Task: estimate the r²SCAN+D3(BJ) result for a two-dimensional structure of ZrHf$_2$S$_2$Se$_4$ (Cm) (2-layer) (remark: doubtful).
Answer: EA 5.04 eV

Q: What does PBEsol give for BaSeO$_3$(100) (P2$_1$/m) (slab thickness = 8.9 Å) (remark: doubtful)?
A: The EA is 1.05 eV.

Q: What does HSE06@PBE give for the (100) surface of ZrO2 (P42/nmc) (9.0 Å film)?
A: The EA is 1.36 eV.
In the lab, ZrO2 (phase not stated) shows an electron affinity of 2.5 eV.

Q: What does PBE give for the (10-10) surface of ZrSiC2 (P63mc) (14.2 Å film)?
A: The EA is 3.00 eV.

Q: What does PBEsol give for β-AlGaO$_3$(110) (slab thickness = 8.7 Å)?
A: The EA is 4.11 eV.

Q: What does optB88-vdW give for the (11-20) surface of Si2CGe (P3m1) (6.9 Å film)?
A: The EA is 4.49 eV.

Task: estimate the PBE result for the (010) surface of Pb6SSe2Te3 (C2/m) (13.2 Å film).
Answer: EA 3.92 eV

Q: What does vdW-DF-cx give for Sc$_2$S$_3$(010) (C2/m) (slab thickness = 10.9 Å)?
A: The EA is 4.01 eV.

Task: estimate the revPBE result for ordered Mg$_{0.5}$Cd$_{0.5}$S(11-20) (R-3m) (slab thickness = 15.2 Å).
Answer: EA 4.03 eV

Task: estimate the PBE result for ordered Sn$_{0.5}$Si$_{0.5}$O$_2$(100) (P-42$_1$m) (slab thickness = 6.8 Å).
Answer: EA 5.62 eV

Task: estimate the PBE result for SnGe$_2$Te$_3$(010) (Cm) (slab thickness = 8.5 Å).
Answer: EA 3.96 eV

Task: estimate the HSE06@PBE result for the (001) surface of beta-TaNO (P21/c) (10.3 Å film).
Answer: EA 4.52 eV

Task: estimate the PBEsol result for ZnTe(110) (F-43m) (slab thickness = 13.0 Å).
Answer: EA 3.48 eV
Experimentally, ZnTe (F-43m) has an electron affinity of 3.5 eV (300 K).

Q: What does r²SCAN+D3(BJ) give for a two-dimensional structure of SiS$_2$ (P4$_2$/nmc) (4-layer)?
A: The EA is 3.90 eV.

Q: What does PBE give for B$_6$P(10-11) (R-3m) (slab thickness = 9.5 Å)?
A: The EA is 5.53 eV.

Q: What does PBE give for the (10-11) surface of In2S3 (R-3c) (11.0 Å film)?
A: The EA is 5.30 eV.